Simulation summary

Calculations on the (001) facet of tetragonal Ni2 Si2 Tm1 in I4/mmm, tetragonal with RPBE yield a RPBE adsorption energy of H of -0.16 eV, a RPBE adsorption energy of S of -2.80 eV and a hydrogen adsorption energy minus sulfur adsorption energy calculated with the RPBE functional of 2.64 eV. With RPBE, we obtain for the Ti<sub>7</sub>WN<sub>8</sub> (1 0 0) surface in Fm-3m a RPBE adsorption energy of H of -0.58 eV, a ΔE<sub>ads</sub>(OH) at the RPBE level of -0.90 eV and a relative adsorption energy E<sub>ad</sub>(H) − E<sub>ad</sub>(OH) at the RPBE level of 0.32 eV. Calculations on Tl<sub>7</sub>Pb<sub>15</sub>Bi<sub>5</sub>O in R3m with RPBE (remark: relaxed again to a volume 10% larger than its try's) yield a RPBE adsorption energy of H of -0.45 eV, a ΔE<sub>ads</sub>(OH) at the RPBE level of 0.22 eV and a relative adsorption energy E<sub>ad</sub>(H) − E<sub>ad</sub>(OH) at the RPBE level of -0.67 eV. With RPBE, we obtain for the ordered HgTe<sub>0.5</sub>S<sub>0.5</sub> (11-20) surface in R3m (remark: relaxed again to a volume 11% larger than its try's) a RPBE adsorption energy of H of 0.28 eV. With RPBE, we obtain for the Nb<sub>5</sub>S<sub>4</sub> (1 1 0) surface in I4/m a RPBE adsorption energy of H of 0.06 eV. Calculations on the GdNi<sub>3</sub>Co<sub>4</sub>O<sub>12</sub> (1 0 0) surface in Im-3 (slab: large) with RPBE yield a RPBE adsorption energy of H of -1.62 eV, a RPBE adsorption energy of Cl of 0.19 eV and a hydrogen adsorption energy minus chlorine adsorption energy calculated with the RPBE functional of -1.81 eV. With RPBE, we obtain for the (001) surface of Mg18Ni8ZnGaSb8Te12 in Pm a RPBE adsorption energy of H of -0.21 eV. With RPBE, we obtain for the HfTiIn<sub>5</sub> (1 1 0) surface in Cmmm (slab: large) a RPBE adsorption energy of H of -0.74 eV. With RPBE, we obtain for the YPaAs<sub>2</sub> (10-14) surface in R-3m (slab: large) a RPBE adsorption energy of H of 0.16 eV, a ΔE<sub>ads</sub>(CO) at the RPBE level of -1.19 eV and a relative adsorption energy E<sub>ad</sub>(H) − E<sub>ad</sub>(CO) at the RPBE level of 1.35 eV. Calculations on the (001) surface of Cu2RhSiTe4 in I-42m with RPBE yield a RPBE adsorption energy of H of -0.05 eV. With RPBE, we obtain for the (210) surface of WCoB in Pnma (slab: large) a RPBE adsorption energy of H of -0.72 eV. With RPBE, we obtain for the yttrium sesquioxide (01-12) surface in R-3c a RPBE adsorption energy of H of 1.05 eV. Calculations on Th<sub>5</sub>InAs<sub>4</sub> in Cmcm with RPBE yield a RPBE adsorption energy of H of 0.14 eV. With RPBE, we obtain for the LiNi<sub>5</sub>Zn<sub>2</sub>GeAs (0001) surface in R3m (remark: relaxed again to a volume 8% larger than its try's) a RPBE adsorption energy of H of -0.57 eV. Calculations on the TiCuGe (1 1 2) surface in I4/mmm (slab: large) with RPBE yield a RPBE adsorption energy of H of -0.26 eV. With RPBE, we obtain for the iron monoboride (0 0 1) surface in Pccn (slab: large) a RPBE adsorption energy of H of 0.19 eV.